| Crystal | Space group | Theory | Mass density [g/cm3] | Average nearest-neighbor distance [angstrom] | Cell parameter a [angstrom] | c [angstrom] | Mean interatomic distance between tellurium and its 5 nearest neighbouring atoms [angstrom] |
|---|---|---|---|---|---|---|---|
| Sc4AsTe4 | I4/m | DFT-r2SCAN | 5.239 | 2.760 | 9.055 | 5.914 | 2.962 |